Calculated properties

Q: What does DFT-r2SCAN give for SiO2 (Cc)?
A: The hydrostatic piezoelectric coefficient is 0.7 pC/N and the largest piezoelectric shear coefficient is 4.3 pC/N.

Task: estimate the DFT-r2SCAN result for epsilon-VO(PO4) (Cc).
Answer: hydrostatic piezoelectric coefficient 15.3 pC/N, largest piezoelectric shear coefficient 17.8 pC/N and largest coupling of a shear thickness vibration 13.7 %

Q: What does DFT-r2SCAN give for 4H-AlN (P6₃mc)?
A: The hydrostatic piezoelectric coefficient is 0.3 pC/N, the least principal strain coefficient in a field along the polar axis is -1.2 pC/N, the largest piezoelectric shear coefficient is 3.7 pC/N and the largest coupling of a shear thickness vibration is 2.8 %.